[ωB97M-V//ωB97X-D3(BJ)] gas-phase dissociative electron attachment e⁻ + TaCl4(dmp) → TaCl3(dmp)⁻ + Cl, dmp: 3-dimethylaminopropyl (remark: not checked against measurements): thermodynamic threshold energy at 0 K = 2.54 eV
[CCSD(T)//ωB97X-D3(BJ)] gas-phase dissociative ionization e⁻ + SnMeBr2 → SnBr2 + CH3⁺ + 2 e⁻ (remark: not checked against measurements): thermodynamic threshold energy at 0 K = 10.78 eV
[r2SCAN-D4//ωB97X-D3(BJ)] gas-phase dissociative electron attachment e⁻ + acac → CH3CCHC(O)CH3 + O⁻, parent molecule: the neutral radical of the acetylacetonato ligand (remark: not checked against measurements): thermodynamic threshold energy at 0 K = 3.98 eV
[CCSD(T)//ωB97X-D3(BJ)] the gas-phase dissociative electron attachment e⁻ + GaCl(NMe3) → Ga(NMe3) + Cl⁻ (remark: not checked against measurements): thermodynamic threshold energy at 0 K = 1.28 eV
[r2SCAN-D4//ωB97X-D3(BJ)] formation of the ZrCl3(C2H4)⁺/Cl⁻ ion pair in electron collisions with free ZrCl4(C2H4) molecules (remark: not checked against measurements): thermodynamic threshold energy at 0 K = 7.62 eV
[ωB97M-V//ωB97X-D3(BJ)] gas-phase dissociative electron attachment e⁻ + disilazane → SiH3NHSiH2⁻ + H (remark: not checked against measurements): thermodynamic threshold energy at 0 K = 2.44 eV
[r2SCAN-D4//ωB97X-D3(BJ)] gas-phase dissociative electron attachment e⁻ + AlH2(tBu) → AlH(tBu) + H⁻ (remark: not checked against measurements): thermodynamic threshold energy at 0 K = 2.70 eV
[B2GP-PLYP-D3(BJ)//ωB97X-D3(BJ)] gas-phase dissociative electron attachment e⁻ + As(iPr)Cl2 → AsCl2 + iPr⁻ (remark: not checked against measurements): thermodynamic threshold energy at 0 K = 2.85 eV
[PBE0-D3(BJ)//ωB97X-D3(BJ)] gas-phase dissociative electron attachment e⁻ + ZnCpEt → ZnCp + C2H5⁻ (remark: not checked against measurements): thermodynamic threshold energy at 0 K = 3.08 eV
[PBE0-D3(BJ)//ωB97X-D3(BJ)] gas-phase dissociative ionization e⁻ + HNEtMe → CH3NHCHCH3 + H⁺ + 2 e⁻, parent molecule: ethylmethylamine: thermodynamic threshold energy at 0 K = 17.29 eV
[B2GP-PLYP-D3(BJ)//ωB97X-D3(BJ)] RhF(OH)⁺ + F + 2e⁻ channel in electron ionization of gaseous RhF2(OH) (remark: not checked against measurements): thermodynamic threshold energy at 0 K = 12.85 eV
[CCSD(T)//ωB97X-D3(BJ)] the gas-phase ion-pair formation e⁻ + MoO2(OH) → MoO2⁺ + OH⁻ + e⁻ (remark: not checked against measurements; some of this molecule's thresholds have a large triples correction): thermodynamic threshold energy at 0 K = 11.62 eV
[B2GP-PLYP-D3(BJ)//ωB97X-D3(BJ)] dissociative electron capture by ReO3(NH2) in the gas phase giving ReO3 + NH2⁻ (remark: not checked against measurements): thermodynamic threshold energy at 0 K = 3.47 eV
[PBE0-D3(BJ)//ωB97X-D3(BJ)] gas-phase dissociative electron attachment e⁻ + GeHEt → GeH + C2H5⁻ (remark: not checked against measurements): thermodynamic threshold energy at 0 K = 2.85 eV
[r2SCAN-D4//ωB97X-D3(BJ)] the gas-phase dissociative ionization e⁻ + Sb(CF3)Cl2 → SbCl2 + CF3⁺ + 2 e⁻ (remark: not checked against measurements): thermodynamic threshold energy at 0 K = 11.22 eV
[CCSD(T)//ωB97X-D3(BJ)] the gas-phase dissociative electron attachment e⁻ + SiHMeCl2 → SiMeCl2 + H⁻ (remark: not checked against measurements): thermodynamic threshold energy at 0 K = 3.23 eV
[r2SCAN-D4//ωB97X-D3(BJ)] gas-phase dissociative electron attachment e⁻ + WCp → W + Cp⁻ (remark: not checked against measurements; a ground state's spin is unsure; a structure keeps a stray imaginary mode): thermodynamic threshold energy at 0 K = 1.49 eV
[B2GP-PLYP-D3(BJ)//ωB97X-D3(BJ)] gas-phase dissociative ionization e⁻ + Cu(dmap) → Cu + dmap⁺ (rearranged) + 2 e⁻, dmap: 1-dimethylamino-2-propoxo (remark: not checked against measurements): thermodynamic threshold energy at 0 K = 7.91 eV
[PBE0-D3(BJ)//ωB97X-D3(BJ)] electron-impact ion-pair formation of Hf⁺ and O⁻ from gas-phase HfO (remark: not checked against measurements; includes a large, rough spin-orbit shift; an atom's spin-orbit lowering may be too small): thermodynamic threshold energy at 0 K = 13.37 eV
[ωB97M-V//ωB97X-D3(BJ)] F-loss channel forming TaCl2⁻ in DEA to gaseous TaFCl2 (remark: not checked against measurements; a ground state's spin is unsure; spin-contaminated): thermodynamic threshold energy at 0 K = 4.86 eV
[r2SCAN-D4//ωB97X-D3(BJ)] gas-phase dissociative electron attachment e⁻ + Ta(O)H(OiPr)2 → TaO(OiPr)2 + H⁻ (remark: not checked against measurements): thermodynamic threshold energy at 0 K = 2.74 eV
[PBE0-D3(BJ)//ωB97X-D3(BJ)] gas-phase ion-pair formation e⁻ + ScMe3 → ScMe2⁺ + CH3⁻ + e⁻ (remark: not checked against measurements): thermodynamic threshold energy at 0 K = 8.89 eV
[ωB97M-V//ωB97X-D3(BJ)] the gas-phase dissociative ionization e⁻ + ZnEt2(SMe2) → ZnEt2⁺ + Me2S + 2 e⁻ (remark: not checked against measurements): thermodynamic threshold energy at 0 K = 8.48 eV
[ωB97M-V//ωB97X-D3(BJ)] gas-phase dissociative ionization e⁻ + GeH(OMe) → GeH + OCH3⁺ (rearranged) + 2 e⁻ (remark: not checked against measurements): thermodynamic threshold energy at 0 K = 10.89 eV
[CCSD(T)//ωB97X-D3(BJ)] gas-phase dissociative ionization e⁻ + SnMeF3 → SnMeF2 + F⁺ + 2 e⁻ (remark: not checked against measurements): thermodynamic threshold energy at 0 K = 22.31 eV
[B2GP-PLYP-D3(BJ)//ωB97X-D3(BJ)] gas-phase dissociative electron attachment e⁻ + ZnEt → Zn + C2H5⁻ (remark: not checked against measurements): thermodynamic threshold energy at 0 K = 0.76 eV
[B2GP-PLYP-D3(BJ)//ωB97X-D3(BJ)] dissociative electron capture by Ta(CF3)F4 in the gas phase giving TaF4 + CF3⁻ (remark: not checked against measurements): thermodynamic threshold energy at 0 K = 1.04 eV
[PBE0-D3(BJ)//ωB97X-D3(BJ)] formation of the Fe(CO)4⁺/H⁻ ion pair in electron collisions with free FeH(CO)4 molecules (remark: not checked against measurements; a ground state's spin is unsure): thermodynamic threshold energy at 0 K = 9.17 eV
[B2GP-PLYP-D3(BJ)//ωB97X-D3(BJ)] the gas-phase dissociative ionization e⁻ + Te(OH)(OMe) → Te(OH) + OCH3⁺ (rearranged) + 2 e⁻ (remark: not checked against measurements): thermodynamic threshold energy at 0 K = 9.53 eV
[B2GP-PLYP-D3(BJ)//ωB97X-D3(BJ)] the gas-phase dissociative ionization e⁻ + HfCl3(NSi2H6) → HfCl2(NSi2H6) + Cl⁺ + 2 e⁻ (remark: not checked against measurements): thermodynamic threshold energy at 0 K = 18.22 eV
[r2SCAN-D4//ωB97X-D3(BJ)] the gas-phase dissociative ionization e⁻ + InCl2(OH) → InCl(OH)⁺ + Cl + 2 e⁻ (remark: not checked against measurements): thermodynamic threshold energy at 0 K = 11.67 eV
[PBE0-D3(BJ)//ωB97X-D3(BJ)] gas-phase dissociative electron attachment e⁻ + SiCl(OMe) → Si(OMe)⁻ + Cl (remark: not checked against measurements): thermodynamic threshold energy at 0 K = 4.03 eV